First-principles data

Compound; Symmetry; Case; Method; Remark; Result
amorphous indium gallium oxide with an atomic In:Ga ratio of 2:1; -; "O atom (neighbours Ga at 1.87 Å (which has 4 O), Ga at 1.92 Å (5 O), In at 2.10 Å (6 O); 2.48 Å from the defect) at an O vacancy (charge +2; the missing O was bonded to 1 In and 2 Ga; nearest metals Ga at 2.1 Å, In at 2.2 Å, Ga at 2.6 Å, Ga at 2.8 Å and In at 3.6 Å), 1 eV broadening, energy scale calibrated to ZnO's measured peak"; LAK with a full core hole on r²SCAN geometries; "not checked against measurements; a learned potential made the glass; includes a lasting rearrangement of the glass"; "peak cross-section of the O K-edge absorption (1st of 3 peaks) 1.34 Mb; peak cross-section of the O K-edge absorption (2nd of 3 peaks) 0.63 Mb; peak cross-section of the O K-edge absorption (3rd of 3 peaks) 0.57 Mb"
t-phase Hf0.5Zr0.5O2 (P42/nmc) doped with 6.25% Y (cation-site basis) and 3.12% H (anion-site basis); -; stress-free, one quasi-random Hf15Zr15Y2O62H2 cell; r²SCAN; "not checked against measurements; the tetragonal cell is distorted, and is tetragonal only on average"; mean optical permittivity 4.86
amorphous Si3N4 with 4.3 NH2 and 4.3 NH per nm²; -; etch step (*N)2(*NH)Si(NH2) + HF(g) → (*N)2SiF(NH2)···*NH2 (HF adding across the Si-N back bond (to *NH), with a neighbouring group of the surface as the proton's relay), at the Si that starts bonded to N at 1.71, N at 1.71, N at 1.81 and N at 1.85 Å, 1.16 nm² cell; r²SCAN+rVV10; "this method missed its lab check on barriers; a higher saddle may lie on the way; its edge-sharing tetrahedra may be unusually reactive; one patch of a glass that a learned potential made; one site of one small amorphous model; the saddle covers only a later part of the step; the surface is metastable, as it has a lower form"; activation barrier (from the adsorbed state) 1.55 eV
trimolybdenum silicide (Mo3Si); Pm-3n, no. 223; dissolved Li, rich limits set by the pure elements or spontaneous vacancies, ignoring other compounds; RPBE on r²SCAN geometries; the same calculation in r2SCAN missed its lab check; "equilibrium activation energy of diffusion by Mo vacancies, from its most stable site (Mo-rich) 4.47 eV; equilibrium activation energy of diffusion by Mo vacancies, from its most stable site (Si-rich) 3.68 eV"
[Mn(C2H8N2)(OH)(H2O)3]⁺ dissolved in water; -; "octahedral, sextet, ligand bound by 2 amine N; ligand, in any protonation state: ethylenediamine"; B3LYP-D4/C-PCM with 12 explicit outer waters; -; "mean bond length from Mn to the ligand's amine N 2.289 Å; mean bond length from Mn to hydroxide 2.121 Å; mean bond length from Mn to water 2.274 Å; number of hydrogen bonds donated to the outer waters 9; number of hydrogen bonds accepted from the outer waters 2"
(101)-oriented alpha-cristobalite SiO2 with a silanol number of 4.9 OH/nm2 (all single silanols); -; "reaction O-InEt2* + H2O → O-InEt(OH)* + C2H6 (co-reactant's ligand exchange; following O-H* + InEt3 → O-InEt2* + C2H6; the grafted In is bonded to one O and one OH of the surface), 1.63 nm² cell"; transition-state theory on HSE06-D3(BJ)//r²SCAN+rVV10 with a ωB97M-V cluster correction; r2SCAN+rVV10 missed its lab check on barriers; "log10 of the rate of crossing the barrier in s⁻¹ (from the gas at 1 Torr, per free site, 100 °C) -4.5; log10 of the rate of crossing the barrier in s⁻¹ (from the gas at 1 Torr, per free site, 200 °C) -3.1; log10 of the rate of crossing the barrier in s⁻¹ (from the gas at 1 Torr, per free site, 300 °C) -2.2; log10 of the rate of crossing the barrier in s⁻¹ (from the gas at 1 Torr, per free site, 400 °C) -1.6; log10 of the rate constant of crossing the barrier in s⁻¹ (from the adsorbed state, 100 °C) -3.6; log10 of the rate constant of crossing the barrier in s⁻¹ (from the adsorbed state, 200 °C) -0.3"
gas-phase abstraction MoH2(EtCp)2 + OH → MoH2(cyclo[C(CHCH3)CHCHCHCH])(EtCp) + H2O; -; -; transition-state theory with Eckart tunneling on PW6B95-D3(BJ)//ωB97X-D3(BJ); "not checked against measurements; overstated, as the saddle lies below the reactants"; "log10 of the rate constant in cm³ molecule⁻¹ s⁻¹ (100 °C, high-pressure limit) -9.3; log10 of the rate constant in cm³ molecule⁻¹ s⁻¹ (200 °C, high-pressure limit) -9.3; log10 of the rate constant in cm³ molecule⁻¹ s⁻¹ (300 °C, high-pressure limit) -9.5; log10 of the rate constant in cm³ molecule⁻¹ s⁻¹ (400 °C, high-pressure limit) -9.9"
bare amorphous Al2O3; -; F atom (bonded to Al of the surface) of reacted CF2 (split into CF (on Al and O) and F (on Al)), coverage 0.90 per nm²; r²SCAN ΔSCF on r²SCAN+rVV10 geometries; "its lab check passed, but had no case like this; one small patch, and a learned potential made the glass; other products may be lower"; core-level F 1s binding energy (from the vacuum level of the adsorbate-free surface, calibrated to one measured line) 690.25 eV
monoclinic hafnium oxide; -; nitrogen–titanium defect pair (N_i–Ti_Hf), charge +2, spin 1/2, about C1 symmetry, nucleus: Hf with 7 O at 2.06 to 2.28 Å and 1 N at 2.43 Å, 2.43 Å from the atom with the most spin; DD-PBE0 on HSE06 geometries; the isotropic part lacks core polarization; "isotropic ¹⁷⁷Hf hyperfine coupling a -7.27 MHz; axial ¹⁷⁷Hf hyperfine coupling b (A∥ = a + 2b) -0.57 MHz"
alpha-calcium fluoride; -; hydrogen–yttrium defect pair (H_i–Y_Ca), charge 0, C4v symmetry, local vibrational mode: the 3rd highest of 3, mostly of atoms other than the defect's H; RPBE at r²SCAN's lattice; may lie within the host's longitudinal optical band; harmonic wavenumber 453 cm-1
Ge hopping along the Cu/TiN coincidence interface (Cu(111) ∥ TiN(111), N-terminated); -; matched at 4:3 surface cells, rotated by 30°, TiN strained by -2.4% and -2.4%; r²SCAN; "this method missed its lab check; an idealized interface"; "activation energy including any defect formation (along [-101]) 1.18 eV; activation energy including any defect formation (along [1-21]) 1.18 eV; activation energy in the easiest direction minus the bulk's -0.57 eV; activation energy in the easiest direction minus the bulk's, plus the segregation energy -0.51 eV"
monoclinic gallium oxide; -; oxygen–silicon defect pair (O_i–Si_Ga), charge +1, at a 4-fold site of Ga and a 3-fold site of O, Cs symmetry; PBEsol at r²SCAN's lattice; -; "mean distance from Si to 4 O neighbours (for the defect's Si) 1.647 Å; bond length O-O (at the defect) 1.431 Å"
added sulfur atom in amorphous Ta2N; -; mean over cells; r²SCAN; "not checked against measurements; an unconverged hop may be higher; a learned potential made the glass"; zero-point correction to the activation energy of permeation (from triplet S2 gas) 0.03 eV
layered hexagonal (held flat) GaN with Zn on 16.7% of the cation sites and Ti on 16.7% of the cation sites; -; clamped to the wurtzite phase's (0001) plane at 0% biaxial strain, one quasi-random Ga32Zn8Ti8N48 cell; HSE06 on r²SCAN+rVV10 geometries; not checked against measurements; "highest filled level relative to the wurtzite film's (aligned at the anions) 0.16 eV; lowest empty level relative to the wurtzite film's (aligned at the anions) -0.01 eV"
parallel bilayer of CdI2-type ZnCl2 on HfS2 with its upper layer shifted 7/12 of the cell's long diagonal from AbC CaB stacking; -; sites lettered from the bottom, anions in capitals, strained to a common lattice, AbC AbC is at 1/3; r²SCAN+rVV10; not checked against measurements; "energy relative to AbC AbC stacking 12.12 meV per unit cell; interlayer spacing between the facing atomic planes 3.183 Å; electrostatic potential step (vacuum above minus below) 57.7 mV"
acetylacetone (enol) adsorbed on bare monoclinic ZrO2(001); -; coverage 0.93 per nm², intact; r²SCAN+rVV10; "the surface is metastable, as it has a lower form; at best metastable, as a reacted form is lower in r2SCAN+rVV10; a bond of the surface opens"; "shortest bond from adsorbate O to surface Zr 2.20 Å; shortest bond from adsorbate C to surface O 1.37 Å"
N_O point defect close to the interface of amorphous HfO2 on amorphous InGaZn4O7; -; 1.7 Å into the amorphous HfO2 from interface 2, at a site bonded to 3 Hf, Fermi level at the VBM of amorphous InGaZn4O7, against N2 molecules and O2 molecules; HSE06; "one site in one model; not checked against measurements"; "formation energy (charge +1) 2.69 eV; formation energy (charge 0) 5.28 eV"
O3≡Si• dangling bond near the SiO2/Si(110) interface; -; 4.3 Å into the amorphous SiO2 from interface 2, total charge 0, reaction: Si• + H2O → Si-OH + H; r²SCAN; "one path at one site in one model; an end point may not be fully relaxed; more than one step, with one saddle converged; the path dips below its end; not checked against measurements"; reverse barrier 0.61 eV
a-Si2N2O with coverages of 1.7 nm⁻² for NH2, 3.4 nm⁻² for OH and 3.4 nm⁻² for NH; -; etch step (*NH)2(*O)Si(OH) + HF(g) + NH3(g) → (*NH)2SiF(OH) + *OH + NH3(g) (HF breaking the Si-O back bond, with NH3 as the proton's relay), at the Si that starts bonded to O at 1.62, O at 1.66, N at 1.70 and N at 1.73 Å, whose 1.66 Å bond breaks, 1.18 nm² cell; transition-state theory on rev-vdW-DF2//r²SCAN+rVV10; "r2SCAN+rVV10 missed its lab check on barriers; a higher saddle may lie on the way; a proton is already shared or passed in the adsorbed state; its edge-sharing tetrahedra may be unusually reactive; one patch of a glass that a learned potential made; one site of one small amorphous model; the surface is metastable, as it has a lower form"; "log10 of the rate constant of crossing the barrier in s⁻¹ (from the adsorbed state, 25 °C) -12.1; log10 of the rate constant of crossing the barrier in s⁻¹ (from the adsorbed state, 250 °C) -1.5; log10 of the rate constant of crossing the barrier in s⁻¹ (from the adsorbed state, 600 °C) 4.1"
Ga-doped, O-deficient anatase TiO2 (2 Ga_Ti + 1 V_O in 24 f.u.); -; lowest arrangement found, stress-free, space group Pm; r²SCAN+rVV10; not checked against measurements; "largest displacement of Ga from its ideal site 0.26 Å; largest displacement of O from its ideal site 1.52 Å"
ordered ZnSe0.25S0.75; P-43m, no. 215; iridium at the zinc position (IrZn), an ordered alloy; HSE06; -; "distance from the Ir atom to its nearest neighbour, S (charge -1) 2.31 Å; displacement of the Ir atom from the lattice site (charge -1) 0.40 Å; distance from the Ir atom to its nearest neighbour, S (charge -2) 2.33 Å; displacement of the Ir atom from the lattice site (charge -2) 0.73 Å"
alpha-SnO; P4/nmm; F on O's site next to N on O's site, charge 0; r²SCAN; such values missed their lab check; "initial-state O 1s binding-energy shift from the perfect crystal (mean over 2 atoms 2.9 Å from the defect's centre) 0.01 eV; initial-state O 1s binding-energy shift from the perfect crystal (mean over 2 atoms 3.1 Å from the defect's centre) -0.01 eV; initial-state O 1s binding-energy shift from the perfect crystal (one atom 4.0 Å from the defect's centre) 0.04 eV; initial-state O 1s binding-energy shift from the perfect crystal (one atom 4.2 Å from the defect's centre) -0.08 eV; initial-state O 1s binding-energy shift from the perfect crystal (mean over 2 atoms 4.8 Å from the defect's centre) 0.13 eV; initial-state O 1s binding-energy shift from the perfect crystal (mean over 2 atoms 4.9 Å from the defect's centre) -0.11 eV"
OsAl; Pm-3m, no. 221; interstitial iodine (I_i) diffusion, at rest I takes a site of Al and pushes that atom out; r²SCAN+rVV10 + harmonic transition-state theory on rescaled r²SCAN geometries and vibrations; "not checked against measurements; the lowest interstitial has a host atom off its site, which may take a high barrier to reach; the small cell strains the interstitial, raising its energy; the small cell strains the saddle, raising its energy; one saddle of the network is mostly a move of host atoms, with an assumed prefactor; most of the impurity would be trapped at vacancies, so a measured diffusivity would be lower; reaching this path from the most stable site may cost more"; "log10 of the diffusivity in m²/s (100 °C) -24.2; log10 of the diffusivity in m²/s (400 °C) -16.8; log10 of the diffusivity in m²/s (800 °C) -13.3; activation energy of diffusion (Arrhenius slope at 400 °C) 1.24 eV; log10 of the diffusion prefactor D0 in m²/s (400 °C) -7.5"
bare Mo(110); -; I atom (bonded to H, and to 2 Mo of the surface) of intact adsorbed HI, coverage 0.89 per nm²; PBEsol ΔSCF on r²SCAN+rVV10 geometries; "its lab check passed, but had no case like this; at best metastable, as a reacted form is lower"; core-level I 3d5/2 binding energy (from the Fermi level, calibrated to one measured line) 620.94 eV
gas-phase dissociative electron attachment e⁻ + S(OH)(OtBu) → S(OH) + OtBu⁻; -; -; r²SCAN-D4//ωB97X-D3(BJ); not checked against measurements; thermochemical threshold energy at 0 K 0.93 eV
zinc-blende gallium arsenide; -; vacancy–nitrogen defect pair (VAs–NAs), charge +1, C1 symmetry, local vibrational mode: the 2nd highest of 3; PBEsol at r²SCAN's lattice; the cell may be too small; harmonic wavenumber (64-site cell, one k-point) 427 cm-1
2H-molybdenum ditelluride; -; cobalt interstitial defect (Co_i), in the growth that favours it most, with chemical potentials relative to the elements of 0 eV for Co; r²SCAN+rVV10 with HSE06 band edges; "a lower state may be missing; not checked against measurements"; "formation energy with Fermi level at valence band top (charge +3) 1.63 eV; formation energy with Fermi level at valence band top (charge +1) 1.04 eV; formation energy with Fermi level at valence band top (charge 0) 1.43 eV; formation energy with Fermi level at valence band top (charge -1) 2.24 eV; formation energy with Fermi level in mid gap 1.43 eV"
4H-silicon carbide; -; oxygen–vacancy defect pair (O_i–Va_Si), on the hexagonal site of Si, net spin 0 μB at charge 0 and 1 μB at charge -1; DD-r²SCAN; "the same atoms are lower as another defect; the spin is unsure; may be a broken-symmetry spin state"; "mass-weighted displacement ΔQ between the charge states (0/-1) 1.60 amu^½ Å; largest displacement of an atom between the charge states (0/-1) 0.33 Å"
amorphous In-Ga-Zn oxide (In:Ga:Zn = 2:1:2); -; In atom (bonded to 6 O at 2.10 to 2.33 Å), defect-free, quenched sample 6; LAK on r²SCAN geometries; "such values missed their lab check, which had only other elements; a learned potential made the glass"; quadrupole coupling C_Q of ¹¹⁵In 213 MHz
silicon-I; -; nitrogen–arsenic defect pair (N_i–As_Si), net spin 0 μB at charge +2 and 1 μB at charge +1; HISS + one-dimensional multiphonon theory with HSE06 coupling; "one charge is never the lowest (negative U); the pair isn't bound at some charges; such values missed their lab check badly, and real capture can be far faster"; direct multiphonon capture cross-section at 300 K (hole capture at charge +1) 1.6e-17 cm²
the reaction Ir(MeCp)(cod)(g) + 9/2 CH3OH(g) → Ir(s) + 7 C2H4(g) + 9/2 HCHO(g); -; cod: 1,5-cyclooctadiene; r²SCAN+rVV10//rev-vdW-DF2; this method missed its lab check, putting depositions too far uphill; "electronic reaction energy 7.71 eV; reaction free energy with each gas at 1 bar (200 °C) 1.97 eV; reaction free energy with each gas at 1 bar (300 °C) 0.95 eV; reaction free energy with each gas at 1 bar (400 °C) -0.06 eV"
AlBrI adsorbed on Al-terminated D023-ZrAl3(110); -; -; rev-vdW-DF2; -; "shortest bond from adsorbate Al to surface Zr 2.70 Å; shortest bond from adsorbate Al to surface Al 2.94 Å; shortest bond from adsorbate Br to surface Al 2.79 Å; shortest bond from adsorbate I to surface Al 2.98 Å; Al-Br bond length within the adsorbate 2.41 Å; Al-I bond length within the adsorbate 2.65 Å"